Calculated properties

| Compound | Symmetry | Case | Method | Remark | Result | expt. |
|---|---|---|---|---|---|---|
| SnSi4C5 | P3m1 | - | DFT-r2SCAN | - | volume 11.4 Å³ per atom | - |
| Mg3SSeTe | P3m1 | uniaxial strain ∥ [11-20]: +0.5% | CHGNet 0.3.0 (machine-learned potential) | - | energy relative to the unstrained cell 0.044 meV/atom; uniaxial stress, positive in tension 0.104 GPa | - |
| Al3NPAs | P3m1 | +1.2% uniaxial strain along [0001] | PET-OMat-S+D3(BJ) (machine-learned potential) | - | volume 17.4 Å³ per atom | - |
| NbLiSe3 | C2/c | - | DFT-PBE | - | volume 22.7 Å³ per atom | - |
| SiSn | P63/mmc | - | DFT-PBE | - | density of states within about 0.2 eV of the Fermi level 0.526 states/eV per atom; mean Fermi velocity 9.442 10⁵ m/s; energy relative to the P-3m1 structure 147.2 meV/atom | - |
| In3AlSc2N6 | P1 | pressure: 2.5 GPa | DFT-PBEsol | - | volume 14.0 Å³ per atom | - |
| LaTiY2O6 | P3m1 | on the lattice of LaLuY2O6 | DFT-PBE | - | density of states at the Fermi level 0.286 states/eV per atom; spin polarisation near the Fermi level 100 %; largest spin moment on one atom 0.882 μB | - |
| SnSiO4 | Cc | -1.2% uniaxial strain along [010] | DFT-PBEsol | - | volume 16.4 Å³ per atom | - |
| InCrF5 | Immm | - | DFT-PBEsol | doubtful | volume 15.1 Å³ per atom | - |
| Nb5Cu4Si4 | I4/m | -0.5% biaxial strain in the (001) plane | DFT-PBE | - | strain normal to the (001) plane 0.441 % | - |
| SiGe | Pmma | - | DFT-PBE | - | bulk modulus 74 GPa | - |
| rock-salt SnTe | - | - | DFT-r2SCAN | - | computed smallest direct gap 0.165 eV | band gap 0.18 eV (NaCl type, 300 K) |